Simulation summary

We ran PBE+rVV10L on hexagonal HfTi<sub>2</sub> (P-6m2) and found that its density of states within about 0.2 eV of the Fermi level is 1.031 states/eV per atom.

We ran PBEsol on the (100) surface of AgCuIn4 (I422) (13.5 Å film) and found that its density of states within about 0.2 eV of the Fermi level is 0.419 states/eV per atom.

We ran PBEsol on the (110) surface of orthorhombic PtSn<sub>4</sub> (Ccce) (film 5.6 angstroms in thickness) and found that its density of states within about 0.2 eV of the Fermi level is 0.409 states/eV per atom.

We ran LDA on a sheet of Pt3Se4Te2 (P3m1) (1 layer) and found that its density of states within about 0.2 eV of the Fermi level is 0.278 states/eV per atom.

We ran LDA on LuIn3 (Pm-3m) and found that its density of states within about 0.2 eV of the Fermi level is 0.421 states/eV per atom.

When the (010) surface of Nb2Cr2CN (P21/m) (7.6 Å film) is calculated with PBEsol (remark: doubtful), the density of states within about 0.2 eV of the Fermi level is 0.684 states/eV per atom, the spin polarisation near the Fermi level is 8.34 % and the largest spin moment on one atom is 1.323 μB.

We ran LDA on the (110) surface of HfTi3 (P4/mmm) (10.6 Å film) and found that its density of states within about 0.2 eV of the Fermi level is 1.922 states/eV per atom.

We ran r2SCAN on a (10-11) film of Zr (about 10 Å thick, with Hf for the outermost Zr) and found that its density of states within about 0.2 eV of the Fermi level is 1.313 states/eV per atom.

We ran PBE on FeMoSi2 (P21) and found that its density of states within about 0.2 eV of the Fermi level is 0.755 states/eV per atom, its spin polarisation near the Fermi level is 1.20 % and its largest spin moment on one atom is 0.656 μB.

We ran LDA on the (10-10) surface of TiAlC2 (R-3m) (3.6 Å film) and found that its density of states within about 0.2 eV of the Fermi level is 0.415 states/eV per atom.

When the (100) surface of NbNiAl2 (I-4m2) (7.5 Å film) is calculated with PBEsol, the density of states within about 0.2 eV of the Fermi level is 0.893 states/eV per atom.

We ran PBEsol on WC-type WN and found that its density of states within about 0.2 eV of the Fermi level is 0.492 states/eV per atom and its mean Fermi velocity is 7.332 10⁵ m/s.